We ran harmonic transition-state theory on RPBE//rev-vdW-DF2 on Rh(hfac)(CO)$_2$(ads) → Rh(hfac)(CO)(ads) + CO(ads) on Rh(111) bearing 7.6 O atoms per square nanometre (1.57 nm² cell, hfac: hexafluoroacetylacetonate) (remark: the layer has a lower arrangement that the search missed; the layer rearranges into a higher form than its reference, and a lower one may exist; the search may have missed a lower arrangement of the layer; may be too fast, as any rise to the separated fragments isn't counted) and found that its log10 γ (reaction probability per gas-phase collision with the surface, no blocking by the layer, 300 °C) is -15.2. When the reaction Ru(C6H6)(chd)* → Ru(chd)* + C6H6* on Ru(10-15) precovered with 5.9 O per nm² (1.69 nm² cell, chd: 1,3-cyclohexadiene) is calculated with harmonic transition-state theory on RPBE//rev-vdW-DF2 (remark: the layer rearranges into a higher form than its reference, and a lower one may exist; the search may have missed a lower arrangement of the layer; may be too fast, as any rise to the separated fragments isn't counted), the log10 γ (reaction probability per gas-phase collision with the surface, no blocking by the layer, 300 °C) is -6.4. When the Si$_2$H$_6$* → 2 SiH$_3$* step on TiSi$_2$(111) (C54 phase, Si-terminated) at a precoverage of 10.3 CH$_3$ per nm² (lateral cell area: 1.36 nm²) is calculated with harmonic transition-state theory on RPBE//rev-vdW-DF2 (remark: the layer has a lower arrangement that the search missed; the barrier may be too high, as the path starts above the reactants' lowest state; the surface itself rearranges; the program warned about an electronic state; counts from the reactant's rearranged layer; the top may be too high, as its layer is in a higher form than the reactant's; may include a further rebuilding of the surface; the barrier may be too low, as DFT didn't follow the whole path), the log10 γ (reaction probability per gas-phase collision with the surface, no blocking by the layer, 300 °C) is -30.8. When the reaction Cu(hfac)2* → Cu(CF3C(O)CC(CF3)O)(hfac)* + H* on Al-terminated θ-CuAl2(001) precovered with 10.9 H per nm² (1.83 nm² cell, hfac: hexafluoroacetylacetonate) is calculated with harmonic transition-state theory on optB88-vdW//rev-vdW-DF2 (remark: the same calculation in rev-vdW-DF2 missed its lab check on clean surfaces' barriers; the barrier may be too high, as the path starts above the reactants' lowest state; the surface itself rearranges; the layer rearranges into a higher form than its reference, and a lower one may exist; a lower path, on which other bonds change too, may exist; may be too fast, as any rise to the separated fragments isn't counted; further bonds break past the saddle), the log10 γ (reaction probability per gas-phase collision with the surface, no blocking by the layer, 300 °C) is 0.0. We ran harmonic transition-state theory on optB88-vdW//rev-vdW-DF2 on the reaction Mo(CH2CHCH2)Cp(CO)2* → Mo(CH2CHCH2)Cp(CO)* + CO* on Mo(110) precovered with 11.4 O per nm² (lateral cell area: 1.75 nm²) (remark: the same calculation in rev-vdW-DF2 missed its lab check on clean surfaces' barriers; the layer has a lower arrangement that the search missed; the layer rearranges into a higher form than its reference, and a lower one may exist; only an estimate, as no saddle converged; may be too fast, as any rise to the separated fragments isn't counted) and found that its log10 γ (reaction probability per gas-phase collision with the surface, no blocking by the layer, 300 °C) is -7.9. When the reaction Al(N(CH3)2)3* → Al(N(CH3)2)2* + N(CH3)2* on Al/Ni-terminated NiAl(110) precovered with 2.4 Me-amd per nm² (1.64 nm² cell, Me-amd: N,N'-dimethylacetamidinate) is calculated with harmonic transition-state theory on optB88-vdW//rev-vdW-DF2 (remark: the same calculation in rev-vdW-DF2 missed its lab check on clean surfaces' barriers; the saddle has no imaginary mode on a rigid slab; any barrier to entering the layer is left out; may be too fast, as any rise to the separated fragments isn't counted), the log10 γ (reaction probability per gas-phase collision with the surface, no blocking by the layer, 300 °C) is -4.0. When the reaction AlH(CH3)2* → Al(CH3)2* + H* on Al-terminated γ-TiAl(110) precovered with 17.5 F per nm² (lateral cell area: 1.37 nm²) is calculated with harmonic transition-state theory on RPBE//rev-vdW-DF2 (remark: the layer has a lower arrangement that the search missed; the barrier may be too high, as the path starts above the reactants' lowest state; the surface itself rearranges; the layer rearranges into a higher form than its reference, and a lower one may exist; the search may have missed a lower arrangement of the layer; may include a further rebuilding of the surface; any barrier to entering the layer is left out), the log10 γ (reaction probability per gas-phase collision with the surface, no blocking by the layer, 300 °C) is -13.6. We ran harmonic transition-state theory on RPBE//rev-vdW-DF2 on the reaction NbI5* → NbI4* + I* on Si-terminated NbSi2(10-12) precovered with 5.2 I per nm² (1.53 nm² cell) (remark: any barrier to entering the layer is left out; only an estimate, as no saddle converged; may be too fast, as any rise to the separated fragments isn't counted) and found that its log10 γ (reaction probability per gas-phase collision with the surface, no blocking by the layer, 300 °C) is -6.1. When the reaction Hf(CH3O)(MeCp)2(CH3)* → Hf(cyclo[C(CH2)CHCHCHCH])(CH3O)(MeCp)(CH3)* + H* on Hf/N-terminated HfN(100) is calculated with harmonic transition-state theory on RPBE//rev-vdW-DF2, the base-10 logarithm of the reactive sticking coefficient at 300 °C is -21.6. We ran harmonic transition-state theory on RPBE//rev-vdW-DF2 on the reaction ScI3* → ScI2* + I* on Al/Sc-terminated Al3Sc(111) precovered with 3.4 CH3CH(CH2)CH3 per nm² (1.16 nm² cell) (remark: the barrier may be too high, as the path starts above the reactants' lowest state; the saddle has no imaginary mode on a rigid slab; the layer rearranges into a higher form than its reference, and a lower one may exist; any barrier to entering the layer is left out; may be too fast, as any rise to the separated fragments isn't counted) and found that its log10 γ (reaction probability per gas-phase collision with the surface, no blocking by the layer, 300 °C) is -23.5. When SiHCl$_3$(ads) → SiHCl$_2$(ads) + Cl(ads) on MoSi$_2$(112) (tetragonal, Si termination, O precoverage 12.1 nm⁻²) (lateral cell area: 1.24 nm²) is calculated with harmonic transition-state theory on RPBE//rev-vdW-DF2 (remark: the layer has a lower arrangement that the search missed; the surface itself rearranges; may include a further rebuilding of the surface; the barrier may be too low, as DFT didn't follow the whole path), the log10 γ (reaction probability per gas-phase collision with the surface, no blocking by the layer, 300 °C) is -19.4. We ran harmonic transition-state theory on optB88-vdW//rev-vdW-DF2 on the reaction (CH3)2NNH2* → N(CH3)2* + NH2* on Ir(111) precovered with 1.9 (MeCp) per nm² (1.61 nm² cell) (remark: the same calculation in rev-vdW-DF2 missed its lab check on clean surfaces' barriers; any barrier to entering the layer is left out; may be too fast, as any rise to the separated fragments isn't counted) and found that its log10 γ (reaction probability per gas-phase collision with the surface, no blocking by the layer, 300 °C) is 0.0. We ran harmonic transition-state theory on RPBE//rev-vdW-DF2 on the reaction Ni(CH2CHCH2)(Cp)* → Ni(CH2CHCH2)* + (Cp)* on Ni/Si-terminated NiSi(111) precovered with 2.6 N(CH3)2 per nm² (lateral cell area: 1.16 nm²) (remark: the barrier may be too high, as the path starts above the reactants' lowest state; the layer rearranges into a higher form than its reference, and a lower one may exist; any barrier to entering the layer is left out; may be too fast, as any rise to the separated fragments isn't counted) and found that its log10 γ (reaction probability per gas-phase collision with the surface, no blocking by the layer, 300 °C) is -21.3. We ran harmonic transition-state theory on rev-vdW-DF2 on the reaction Ni(CH$_2$CHCH$_2$)$_2$* → Ni(CH$_2$CHCH$_2$)(CH$_2$CHCH)* + H* on Si-terminated NiSi$_2$(111) precovered with 7.8 H per nm² (lateral cell area: 1.15 nm²) (remark: this method missed its lab check on clean surfaces' barriers; the barrier may be too high, as the path starts above the reactants' lowest state; the layer rearranges into a higher form than its reference, and a lower one may exist; may be too fast, as any rise to the separated fragments isn't counted) and found that its log10 γ (reaction probability per gas-phase collision with the surface, no blocking by the layer, 300 °C) is -6.0. We ran harmonic transition-state theory on rev-vdW-DF2 on Cl transfer to the surface (SiCl$_2$* → SiCl* + Cl*) on the Si-terminated Mo$_3$Si(110) slab with a preadsorbed O layer of 11.8 atoms nm⁻² (lateral cell area: 1.35 nm²) (remark: this method missed its lab check on clean surfaces' barriers; the layer has a lower arrangement that the search missed; the saddle has no imaginary mode on a rigid slab; the surface itself rearranges; the layer rearranges into a higher form than its reference, and a lower one may exist; any barrier to entering the layer is left out) and found that its log10 γ (reaction probability per gas-phase collision with the surface, no blocking by the layer, 300 °C) is 0.0. We ran harmonic transition-state theory on RPBE//rev-vdW-DF2 on Ta(CH$_3$)$_3$Cl$_2$* → Ta(CH$_3$)$_2$Cl$_2$* + CH$_3$* on Al-terminated Al$_3$Ta(110) with 17.2 preadsorbed Al atoms/nm² (lateral cell area: 1.4 nm²) (remark: may be too fast, as any rise to the separated fragments isn't counted; DFT didn't follow the whole path) and found that its base-10 logarithm of the reactive sticking coefficient at 300 °C is -17.9.